When Sc4GaN5 (space group I4/m) is calculated with MACE-MPA-0 (machine-learned potential), the elastic constant C44 is 149.1 GPa, the Poisson's ratio (Hill average) is 0.225, the longitudinal speed of sound in a polycrystal is 8.818 km/s, the transverse speed of sound in a polycrystal is 5.253 km/s and the elastic Debye temperature is 775.6 K.

We ran SevenNet-0 (machine-learned potential) on CdMn2O4 (space group I41/a) (remark: not the ground state) and found that its elastic constant C44 is 53.87 GPa, its Poisson's ratio (Hill average) is 0.383, its longitudinal speed of sound in a polycrystal is 5.703 km/s, its transverse speed of sound in a polycrystal is 2.484 km/s and its elastic Debye temperature is 360.0 K.

We ran GFN1-xTB (tight binding) on ordered Ga0.5Al0.5P (space group P3m1, no. 156) and found that its elastic constant C44 is 31.13 GPa.

We ran GGA-PBEsol on Mg4Hg2Se3Te3 (space group P3m1, no. 156) (remark: doubtful) and found that its elastic constant C44 is 11.30 GPa, its Poisson's ratio (Hill average) is 0.381, its longitudinal speed of sound in a polycrystal is 3.331 km/s, its transverse speed of sound in a polycrystal is 1.461 km/s and its elastic Debye temperature is 157.6 K.

We ran GGA-PBEsol on Pd and found that its elastic constant C44 is 76.74 GPa, its Poisson's ratio (Hill average) is 0.381, its longitudinal speed of sound in a polycrystal is 4.759 km/s, its transverse speed of sound in a polycrystal is 2.090 km/s and its elastic Debye temperature is 287.9 K. In the lab, Pd (Fm-3m) shows a C44 of 71.73 GPa (cubic, single crystal, 300 K), a Poisson's ratio of 0.39 (fcc), a longitudinal speed of sound of 4.599 km/s (298 K, quasi-isotropic), a transverse speed of sound of 1.958 km/s (298 K, quasi-isotropic) and a Debye temperature of 275 K (fcc, 298 K, calorimetric).

We ran PET-MAD-S 1.6 (machine-learned potential) on CsRbCl2 (space group P4/mmm) and found that its elastic constant C44 is 5.75 GPa.

When ordered In0.5Ga0.5As (space group P3m1, no. 156) is calculated with r2SCAN+D3(BJ), the elastic constant C44 is 29.18 GPa, the Poisson's ratio (Hill average) is 0.269, the Vickers hardness (empirical estimate) is 5.283 GPa, the longitudinal speed of sound in a polycrystal is 4.485 km/s, the transverse speed of sound in a polycrystal is 2.522 km/s and the elastic Debye temperature is 284.8 K.

We ran GGA-PBE on hexagonal BiK3 (space group P6_3/mmc, no. 194) and found that its elastic constant C44 is 4.14 GPa, its Poisson's ratio (Hill average) is 0.267, its longitudinal speed of sound in a polycrystal is 2.489 km/s, its transverse speed of sound in a polycrystal is 1.404 km/s and its elastic Debye temperature is 129.2 K.

We ran PBE+D3(BJ) on Zr2CS2 (space group I4/mmm, no. 139) and found that its elastic constant C44 is 8.96 GPa.

When ordered CsCl0.5Br0.5 (space group P4/mmm, no. 123) is calculated with MACE-MPA-0 (machine-learned potential), the elastic constant C44 is 3.61 GPa, the Poisson's ratio (Hill average) is 0.306, the longitudinal speed of sound in a polycrystal is 2.375 km/s, the transverse speed of sound in a polycrystal is 1.256 km/s and the elastic Debye temperature is 122.6 K.

We ran rev-vdW-DF2 on Ge2ScSbTe5 (space group R3m) and found that its elastic constant C44 is 10.60 GPa.

We ran PET-MAD-S 1.6 (machine-learned potential) on Pb3SSe2 (space group P-3m1, no. 164) and found that its elastic constant C44 is 38.34 GPa, its Poisson's ratio (Hill average) is 0.295, its longitudinal speed of sound in a polycrystal is 3.234 km/s, its transverse speed of sound in a polycrystal is 1.743 km/s and its elastic Debye temperature is 189.4 K.

When Zn2SSe (space group P-4m2) is calculated with SevenNet-0 (machine-learned potential), the elastic constant C44 is 35.37 GPa, the Poisson's ratio (Hill average) is 0.324, the longitudinal speed of sound in a polycrystal is 4.630 km/s, the transverse speed of sound in a polycrystal is 2.363 km/s and the elastic Debye temperature is 281.8 K.

When Mo3Sb2 (space group R-3m) is calculated with MACE-MPA-0 (machine-learned potential), the elastic constant C44 is 29.36 GPa, the Poisson's ratio (Hill average) is 0.352, the longitudinal speed of sound in a polycrystal is 3.837 km/s, the transverse speed of sound in a polycrystal is 1.832 km/s and the elastic Debye temperature is 229.0 K.

When YSi2 (space group P6/mmm, no. 191) is calculated with PET-MAD-S 1.6 (machine-learned potential), the elastic constant C44 is 42.79 GPa, the Poisson's ratio (Hill average) is 0.340, the longitudinal speed of sound in a polycrystal is 5.362 km/s, the transverse speed of sound in a polycrystal is 2.641 km/s and the elastic Debye temperature is 329.8 K.

When Ga2Li3Ag3 (space group P-6m2, no. 187) is calculated with MACE-MPA-0 (machine-learned potential), the elastic constant C44 is 22.63 GPa.